| Compound | Symmetry | System | Functional | Remark | Result |
|---|---|---|---|---|---|
| h-boron nitride | - | missing N atom complexed with a Si atom occupying a B lattice site, at the measured lattice, charge -1, spin 1/2, about C2 symmetry, nucleus: B with 3 N at 1.45 to 1.48 Å, 3.58 Å from the atom with the most spin | HSE06 | in a test radical the isotropic part was over 25% off the all-electron value | ¹¹B isotropic HFCC 0.95 MHz; axial part b of the boron-11 hyperfine tensor (where A∥ = a + 2b) 1.17 MHz |
| zircon-type hafnium silicate | - | F atom occupying an O lattice site complexed with a B atom occupying a Si lattice site, charge +1, spin 1/2, about Cs symmetry, nucleus: B with 3 O at 1.35 to 1.43 Å, part of the defect, 1.43 Å from the atom with the most spin | PBEsol on HSE06 geometries | - | ¹¹B isotropic HFCC -17.0 MHz; axial part b of the boron-11 hyperfine tensor (where A∥ = a + 2b) 2.54 MHz; ¹¹B quadrupolar coupling constant C_Q 3.04 MHz; site spin magnetisation (Voronoi-cell integration) -0.011 electrons |
| 4H-SiC | P63mc | B on Si's site next to S on C's site, 4H polytype, charge 0, spin 1/2, on the hexagonal site of C and the hexagonal site of Si, about Cs symmetry, nucleus: B with 3 C at 1.69 Å and 1 S at 2.09 Å, part of the defect, 3.61 Å from the atom with the most spin | r2SCAN on HSE06 geometries | the cell is far too small for this state; sensitive to the k-mesh; in a test radical the isotropic part was over 25% off the all-electron value | ¹¹B isotropic HFCC 0.18 MHz; axial part b of the boron-11 hyperfine tensor (where A∥ = a + 2b) 0.13 MHz |
| aluminum nitride | - | missing N atom complexed with a B atom occupying an Al lattice site, charge +2, spin 1/2, about Cs symmetry, nucleus: B with 3 N at 1.52 to 1.53 Å, part of the defect, 3.68 Å from the atom with the most spin | PBEsol on HSE06 geometries | - | ¹¹B isotropic HFCC -0.29 MHz; axial part b of the boron-11 hyperfine tensor (where A∥ = a + 2b) 0.95 MHz; ¹¹B quadrupolar coupling constant C_Q 3.37 MHz; site spin magnetisation (Voronoi-cell integration) 0.040 electrons |
| magnesium oxide | - | Sc atom occupying a Mg lattice site complexed with a B atom occupying a Mg lattice site, charge +1, spin 1/2, about Cs symmetry, nucleus: B with 3 O at 1.53 to 1.54 Å and 3 Mg at 2.53 Å, part of the defect and with the most spin | r2SCAN on HSE06 geometries | in a test radical the isotropic part was over 25% off the all-electron value | ¹¹B isotropic HFCC 681 MHz; axial part b of the boron-11 hyperfine tensor (where A∥ = a + 2b) 38.2 MHz |
| gallium nitride | - | Ca atom occupying a Ga lattice site complexed with a B atom occupying a Ga lattice site, charge 0, spin 1/2, about Cs symmetry, nucleus: B with 3 N at 1.45 to 1.54 Å, part of the defect, 2.9 Å from the atom with the most spin | r2SCAN on HSE06 geometries | in a test radical the isotropic part was over 25% off the all-electron value | ¹¹B isotropic HFCC -0.32 MHz; axial part b of the boron-11 hyperfine tensor (where A∥ = a + 2b) 0.48 MHz |